First-principles data

We ran r²SCAN+rVV10 on strontium and germanium co-doped GaN, hexagonal BN-like polymorph with planarity enforced, 12.5% and 12.5% of cation sites respectively (stress-free, one quasi-random Ga36Sr6Ge6N48 cell) and found that its mean atomic charge of Ga from Bader analysis is 1.65 e, its mean atomic charge of Ge from Bader analysis is 2.04 e, its mean atomic charge of Sr from Bader analysis is 1.44 e and its mean atomic charge of N from Bader analysis is -1.67 e.

When polar orthorhombic (Pca21) ZrO2 with Ga on 9.38% of the cation sites and V on 9.38% of the cation sites (stress-free, one quasi-random Zr26Ga3V3O64 cell) is calculated with r²SCAN+rVV10 (remark: the polar phase is strongly distorted), the mean atomic charge of Ga from Bader analysis is 2.01 e, the mean atomic charge of Zr from Bader analysis is 2.69 e, the mean atomic charge of V from Bader analysis is 2.35 e and the mean atomic charge of O from Bader analysis is -1.30 e.

We ran r²SCAN+rVV10 on rocksalt-structured GaN with 2.08% of its cation sites taken by Li and 4.17% by Hf (stress-free, one quasi-random Ga45Hf2LiN48 cell) and found that its mean atomic charge of Ga from Bader analysis is 1.75 e, its mean atomic charge of Li from Bader analysis is 0.89 e, its mean atomic charge of Hf from Bader analysis is 2.45 e and its mean atomic charge of N from Bader analysis is -1.76 e.

When rocksalt-structured GaN with 12.5% of its cation sites taken by Be and 12.5% by Ti (stress-free, one quasi-random Ga36Be6Ti6N48 cell) is calculated with r²SCAN+rVV10, the mean atomic charge of Ga from Bader analysis is 1.75 e, the mean atomic charge of Ti from Bader analysis is 2.08 e, the mean atomic charge of Be from Bader analysis is 1.73 e and the mean atomic charge of N from Bader analysis is -1.79 e.